DFT results

At the the filling of voids (r2SCAN) level, orthorhombic indium orthovanadate in Cmcm (element: Cu) shows a copper uptake in atoms per formula unit of 1.

At the the filling of voids (a learned potential's choice of filling) level, alumotantite (aluminium tantalate) (element: Cu) shows a copper uptake in atoms per formula unit of 1.